Simulation summary

1. aqueous cleavage of the B-O bond of B(OH)2-OSi(OH)3 (a cluster model of borosilicate glass) by NH2OH (by its O), 3 extra explicit H2O, [etchant] = 1 M, associative alternative to the lowest pathway found: LC-ωPBE-D3(BJ)/SMD//B3LYP-D4 (remark: this method missed its lab check) free energy of activation ΔG_act (25 °C, max. rise from reactants or any prior minimum) 54.9 kJ/mol
2. aqueous cleavage of the Ga-N bond of [Ga(OH)3-NH2]⁻ (a cluster model of GaN in an alkali) by water, hydrolytic cleavage in neat water with 3 additional explicit waters: ωB97M-V/SMD//B3LYP-D4 (remark: this method missed its lab check; the metal has fewer neighbors than in many solids, so may react far more easily than its film; the metal may hold too few waters; ωB97M-V's barriers on metals are below measured ones) free energy of activation ΔG_act (25 °C, max. rise from reactants or any prior minimum) 5.0 kJ/mol, common logarithm of the transition-state theory (TST) rate per bond per second in pure water at 25 °C 11.9
3. scission of the Si-N bond of SiF₃-N(SiH₃)₂ (a Si3N4 model cluster) by OH⁻ in aqueous solution, 3 extra explicit H2O, [etchant] = 1 M, associative pathway: PBE0-D3(BJ)/SMD//B3LYP-D4 (remark: this method missed its lab check; ωB97M-V's Si-N barriers are far below those from measured etch rates) free energy of activation ΔG_act (25 °C, max. rise from reactants or any prior minimum) 82.1 kJ/mol, log₁₀(k_TST/s⁻¹) per bond (25 °C, [etchant] = 1 M) -1.6
4. aqueous cleavage of the B-O bond of [B(OH)F2-OSiH3]⁻ (a cluster model of borosilicate glass) by F⁻, with 3 extra explicit water molecules and 1 M etchant, via a direct route with no adduct, other than the lowest route identified: LC-ωPBE-D3(BJ)/SMD//B3LYP-D4 (remark: this method missed its lab check; continuum solvation is poor at so high a charge) free energy of activation ΔG_act (25 °C, max. rise from reactants or any prior minimum) 166.9 kJ/mol
5. the aqueous cleavage of the Si-O bond of Si(OH)2F-OSiH3 (a cluster model of SiO2) by H2O2 (keeping its O-O bond), 3 further explicit waters, etchant at 1 mol/L, associative path: PBE0-D3(BJ)/SMD//B3LYP-D4 (remark: this method missed its lab check) free energy of activation ΔG_act (25 °C, max. rise from reactants or any prior minimum) 78.8 kJ/mol, log₁₀(k_TST/s⁻¹) per bond (25 °C, [etchant] = 1 M) -1.0
6. HF₂⁻ attack on cluster-modeled low-k organosilicate (SiF₃-CH₃) in water with Si-C bond rupture, 4 extra explicit H2O, [etchant] = 1 M, associative pathway: ωB97M-V/C-PCM//B3LYP-D4 (remark: this method missed its lab check) free energy of activation ΔG_act (25 °C, max. rise from reactants or any prior minimum) 113.1 kJ/mol, log₁₀(k_TST/s⁻¹) per bond (25 °C, [etchant] = 1 M) -7.0
7. aqueous-phase Si–O bond scission by HF + H₃O⁺ in the SiO₂ model cluster Si(OSiH₃)₂(OH)-OSiH₃, 3 more waters included explicitly, 1 mol dm⁻³ etchant with its components already associated, proceeds associatively: LC-ωPBE-D3(BJ)/SMD//B3LYP-D4 (remark: this method missed its lab check) free energy of activation ΔG_act (25 °C, max. rise from reactants or any prior minimum) 73.8 kJ/mol, log10 of the per-bond transition state theory rate in s⁻¹ at 25 °C with 1 M preformed etchant complex -0.1
8. scission of the Si-N bond of SiF₃-N(SiH₃)₂ (a Si3N4 model cluster) by H₂PO₄⁻ in aqueous solution, second alternative to the lowest reaction path found, via an associative mechanism, 3 extra explicit waters, c(etchant) = 1 mol/L: PBE0-D3(BJ)/SMD//B3LYP-D4 (remark: this method missed its lab check; ωB97M-V's Si-N barriers are far below those from measured etch rates) free energy of activation ΔG_act (25 °C, max. rise from reactants or any prior minimum) 43.8 kJ/mol
9. the aqueous cleavage of the Si-N bond of Si(OH)F2-NHSiH3 (a cluster model of silicon nitride) by F⁻, 3 further explicit waters, etchant at 1 mol/L, an alternative to the lowest path found, associative path: DLPNO-CCSD(T)/CBS//B3LYP-D4 plus ωB97M-V/SMD solvation (remark: this method missed its lab check; ωB97M-V's Si-N barriers are far below those from measured etch rates) free energy of activation ΔG_act (25 °C, max. rise from reactants or any prior minimum) 68.5 kJ/mol
10. the aqueous cleavage of the Si-N bond of Si(OH)3-N(SiH3)2 (a cluster model of silicon nitride) by water (helped by F⁻), 3 further explicit waters, etchant at 1 mol/L, direct path with no adduct: ωB97M-V/SMD//B3LYP-D4 (remark: this method missed its lab check; ωB97M-V's Si-N barriers are far below those from measured etch rates) free energy of activation ΔG_act (25 °C, max. rise from reactants or any prior minimum) 95.7 kJ/mol, log₁₀(k_TST/s⁻¹) per bond (25 °C, [etchant] = 1 M) -4.0, log_10 of the per-bond second-order Eyring rate constant (M⁻¹ s⁻¹) at 25 °C in the dilute limit -4.0
11. the aqueous cleavage of the Si-Si bond of SiH3-SiH3 (a cluster model of silicon) by water (helped by F⁻), 3 further explicit waters, etchant at 1 mol/L, an alternative to the lowest path found, associative path: DLPNO-CCSD(T)/CBS//B3LYP-D4 plus ωB97M-V/SMD solvation (remark: this method missed its lab check) free energy of activation ΔG_act (25 °C, max. rise from reactants or any prior minimum) 113.8 kJ/mol
12. wet-etch step in which aqueous OH⁻ breaks the Ga-P bond of the GaP cluster model Ga(OH)₂(H₂O)-PH₂, hydrolysis reaction, 3 additional explicit waters, etchant concentration 1 mol/L: ωB97M-V/C-PCM//B3LYP-D4 (remark: this method missed its lab check; the metal has fewer neighbors than in many solids, so may react far more easily than its film; the metal may hold too few waters; ωB97M-V's barriers on metals are below measured ones) free energy of activation ΔG_act (25 °C, max. rise from reactants or any prior minimum) 89.1 kJ/mol, log₁₀(k_TST/s⁻¹) per bond (25 °C, [etchant] = 1 M) -2.8
13. H₃O⁺-assisted cleavage of the Si-N bond in SiH₃-NHSiH₃ (a model cluster for hydrogen-rich silicon nitride or polysilazane) by aqueous HF, 3 more waters included explicitly, 1 mol dm⁻³ etchant with its components already associated, proceeds associatively: LC-ωPBE-D3(BJ)/SMD//B3LYP-D4 (remark: this method missed its lab check; ωB97M-V's Si-N barriers are far below those from measured etch rates) free energy of activation ΔG_act (25 °C, max. rise from reactants or any prior minimum) 27.9 kJ/mol, log10 of the per-bond transition state theory rate in s⁻¹ at 25 °C with 1 M preformed etchant complex 7.9
14. the aqueous cleavage of the Y-O bond of YCl2(H2O)-OY(OH)2(H2O) (a cluster model of Y2O3) by H3PO4, 3 further explicit waters, etchant at 1 mol/L, a path on which the metal first binds the new group: PBE0-D3(BJ)/SMD//B3LYP-D4 (remark: this method missed its lab check; the metal has fewer neighbors than in many solids, so may react far more easily than its film; the metal may hold too few waters; ωB97M-V's barriers on metals are below measured ones; forms with a further bridge, which can be much lower, were left out) free energy of activation ΔG_act (25 °C, max. rise from reactants or any prior minimum) 41.8 kJ/mol, log₁₀(k_TST/s⁻¹) per bond (25 °C, [etchant] = 1 M) 5.5
15. oxidation of the Ge–H bond in the germanium cluster model Ge(GeH₃)F₂-H by HO₂⁻ in water, extra explicit H2O: 3, etchant: 1 mol/L, reaction type: multistep oxidation: ωB97M-V/C-PCM//B3LYP-D4 (remark: this method missed its lab check; probably too high, as this functional overestimates saddles with a long O-O bond; ωB97M-V's barriers for Ge and SiGe are far above those from measured etch rates) overall free-energy barrier ΔG‡ (25 °C, largest climb from the reactants or any earlier minimum, even an off-pathway one) 127.4 kJ/mol, log₁₀(k_TST/s⁻¹) per bond (25 °C, [etchant] = 1 M) -9.5
16. Si–Si bond scission in SiH(GeH₃)(SiH₃)-SiH₃ (SiGe cluster model) by aqueous F⁻, 3 extra explicit H2O, [etchant] = 1 M, associative pathway: ωB97M-V/C-PCM//B3LYP-D4 (remark: this method missed its lab check) free energy of activation ΔG_act (25 °C, max. rise from reactants or any prior minimum) 105.3 kJ/mol, log₁₀(k_TST/s⁻¹) per bond (25 °C, [etchant] = 1 M) -5.7
17. the aqueous cleavage of the Si-O bond of Si(CH3)-O at a corner of the cage Si4O6, whose other corners bear H (a cluster model of a low-k organosilicate) by acid hydrolysis with H3O⁺, 3 further explicit waters, etchant at 1 mol/L, direct path with no adduct: ωB97M-V/C-PCM//B3LYP-D4 (remark: this method missed its lab check; probably too high, as the hydronium must stay beside the bond) free energy of activation ΔG_act (25 °C, max. rise from reactants or any prior minimum) 79.7 kJ/mol, log₁₀(k_TST/s⁻¹) per bond (25 °C, [etchant] = 1 M) -1.2
18. Si–Sn bond oxidation by peracetic acid in water (SiH₃–SnH₃ cluster model of SiGeSn), concerted oxidation with 3 additional explicit waters, etchant concentration 1 mol L⁻¹: PBE0-D3(BJ)/SMD//B3LYP-D4 (remark: this method missed its lab check) free energy of activation ΔG_act (25 °C, max. rise from reactants or any prior minimum) 93.7 kJ/mol, log₁₀(k_TST/s⁻¹) per bond (25 °C, [etchant] = 1 M) -3.6
19. the aqueous cleavage of the Si-O bond of Si(OH)3-OSi(OH)3 (a cluster model of SiO2) by HF2⁻, 2 further explicit waters, etchant at 1 mol/L, associative path: ωB97M-V/C-PCM//B3LYP-D4 (remark: this method missed its lab check) free energy of activation ΔG_act (25 °C, max. rise from reactants or any prior minimum) 45.3 kJ/mol, log₁₀(k_TST/s⁻¹) per bond (25 °C, [etchant] = 1 M) 4.9
20. aqueous Ti-O scission with F⁻ as the etching species (Ti(OH)₃-OTi(OH)₃ cluster for TiO₂), extra explicit H2O: 3, etchant: 1 mol/L, path: alternative to lowest found, mechanism: metal binds incoming group first: ωB97M-V/C-PCM//B3LYP-D4 (remark: this method missed its lab check; the metal has fewer neighbors than in many solids, so may react far more easily than its film; the metal may hold too few waters; ωB97M-V's barriers on metals are below measured ones; forms with a further bridge, which can be much lower, were left out) free energy of activation ΔG_act (25 °C, max. rise from reactants or any prior minimum) 54.7 kJ/mol
21. the aqueous cleavage of the Si-N bond of SiF3-N(SiH3)2 (a cluster model of silicon nitride) by HF with HCl, 3 further explicit waters, etchant at 1 mol/L, its parts already together, associative path: LC-ωPBE-D3(BJ)/SMD//B3LYP-D4 (remark: this method missed its lab check; ωB97M-V's Si-N barriers are far below those from measured etch rates) free energy of activation ΔG_act (25 °C, max. rise from reactants or any prior minimum) 45.9 kJ/mol, log10 of the per-bond transition state theory rate in s⁻¹ at 25 °C with 1 M preformed etchant complex 4.8
22. aqueous-phase Si–O bond scission by HF + H₃O⁺ in the SiO₂ model cluster Si(OSiH₃)₃-OH, 3 more waters included explicitly, 1 mol dm⁻³ etchant with its components already associated, proceeds associatively: r²SCAN-D4/SMD//B3LYP-D4 (remark: this method missed its lab check) free energy of activation ΔG_act (25 °C, max. rise from reactants or any prior minimum) 67.5 kJ/mol, log10 of the per-bond transition state theory rate in s⁻¹ at 25 °C with 1 M preformed etchant complex 1.0
23. aqueous cleavage of the Si-Ge bond of SiH-Ge at a corner of a ten-atom cage cut from silicon and capped with H, as on a (111) face, with Si elsewhere (a cluster model of SiGe) by OH⁻, 3 extra explicit H2O, [etchant] = 1 M, direct route, no adduct: r²SCAN-D4/SMD//B3LYP-D4 (remark: this method missed its lab check; ωB97M-V's barriers for Ge and SiGe are far above those from measured etch rates) free energy of activation ΔG_act (25 °C, max. rise from reactants or any prior minimum) 49.7 kJ/mol, log₁₀(k_TST/s⁻¹) per bond (25 °C, [etchant] = 1 M) 4.1
24. aqueous-phase Ge–H bond breaking by the HF₂⁻ ion in GeH(GeH₃)₂-H (a molecular model of germanium), no further explicit waters, etchant at 1 mol/L, direct path with no adduct: PBE0-D3(BJ)/SMD//B3LYP-D4 (remark: this method missed its lab check; with so few waters the separated reactants lie too high, so the etchant seems too reactive; ωB97M-V's barriers for Ge and SiGe are far above those from measured etch rates) free energy of activation ΔG_act (25 °C, max. rise from reactants or any prior minimum) 124.6 kJ/mol, log₁₀(k_TST/s⁻¹) per bond (25 °C, [etchant] = 1 M) -9.0
25. aqueous oxidation of the Si-Si bond of Si(GeH3)2(OH)-SiH3 (a cluster model of SiGe) by HO2⁻, extra explicit H2O: 3, etchant: 1 mol/L, reaction type: multistep oxidation: r²SCAN-D4/SMD//B3LYP-D4 (remark: this method missed its lab check) free energy of activation ΔG_act (25 °C, max. rise from reactants or any prior minimum) 41.2 kJ/mol, log₁₀(k_TST/s⁻¹) per bond (25 °C, [etchant] = 1 M) 5.6
26. Si–C bond cleavage in the SiC or SiCO cluster model Si(OH)₃-CH₂SiH₃ by HF₂⁻ in aqueous solution, 3 extra explicit H2O, [etchant] = 1 M, associative pathway: r²SCAN-D4/SMD//B3LYP-D4 (remark: this method missed its lab check) free energy of activation ΔG_act (25 °C, max. rise from reactants or any prior minimum) 128.6 kJ/mol, log₁₀(k_TST/s⁻¹) per bond (25 °C, [etchant] = 1 M) -9.7
27. hydrolysis of the Si–N bond in the silicon nitride cluster model Si(NH₂)₂F-NHSiH₃ by water in aqueous solution, extra explicit H2O: 2, medium: pure water, mechanism: associative: ωB97M-V/SMD//B3LYP-D4 (remark: this method missed its lab check; ωB97M-V's Si-N barriers are far below those from measured etch rates) free energy of activation ΔG_act (25 °C, max. rise from reactants or any prior minimum) 67.5 kJ/mol, common logarithm of the transition-state theory (TST) rate per bond per second in pure water at 25 °C 1.0
28. the aqueous oxidation of the Si-Si bond of SiH-Si under the dimer of a nine-atom cage cut from Si(100) and capped with H (a cluster model of silicon) by H2O2, 3 further explicit waters, etchant at 1 mol/L, multistep oxidation: LC-ωPBE-D3(BJ)/SMD//B3LYP-D4 (remark: this method missed its lab check) free energy of activation ΔG_act (25 °C, max. rise from reactants or any prior minimum) 156.1 kJ/mol, log₁₀(k_TST/s⁻¹) per bond (25 °C, [etchant] = 1 M) -14.6
29. cleavage of the Si–O bond in Si(OH)₃-OH by aqueous H₂F₃⁻, 3 extra explicit H2O, [etchant] = 1 M, associative pathway: LC-ωPBE-D3(BJ)/SMD//B3LYP-D4 (remark: this method missed its lab check) free energy of activation ΔG_act (25 °C, max. rise from reactants or any prior minimum) 54.7 kJ/mol, log₁₀(k_TST/s⁻¹) per bond (25 °C, [etchant] = 1 M) 3.2
30. Si-N bond-breaking reaction in wet etching of silicon nitride by aqueous HF plus H₃O⁺ (cluster model Si(NH₂)₃-NH₂), 3 more waters included explicitly, 1 mol dm⁻³ etchant with its components already associated, proceeds associatively: ωB97M-V/SMD//B3LYP-D4 (remark: this method missed its lab check; ωB97M-V's Si-N barriers are far below those from measured etch rates) free energy of activation ΔG_act (25 °C, max. rise from reactants or any prior minimum) 28.9 kJ/mol, log10 of the per-bond transition state theory rate in s⁻¹ at 25 °C with 1 M preformed etchant complex 7.7
31. scission of the Si-N bond of Si(OH)₃-NHSiH₃ (a Si3N4 model cluster) by OH⁻ in aqueous solution, 3 extra explicit H2O, [etchant] = 1 M, associative pathway: ωB97M-V/SMD//B3LYP-D4 (remark: this method missed its lab check; ωB97M-V's Si-N barriers are far below those from measured etch rates) free energy of activation ΔG_act (25 °C, max. rise from reactants or any prior minimum) 56.9 kJ/mol, log₁₀(k_TST/s⁻¹) per bond (25 °C, [etchant] = 1 M) 2.8, log_10 of the per-bond second-order Eyring rate constant (M⁻¹ s⁻¹) at 25 °C in the dilute limit 4.7
32. scission of the Si-N bond of SiF₃-NHSiH₃ (a Si3N4 model cluster) by H₂F₃⁻ in aqueous solution, 3 extra explicit H2O, [etchant] = 1 M, associative alternative to the lowest pathway found: ωB97M-V/SMD//B3LYP-D4 (remark: this method missed its lab check; ωB97M-V's Si-N barriers are far below those from measured etch rates) free energy of activation ΔG_act (25 °C, max. rise from reactants or any prior minimum) 38.2 kJ/mol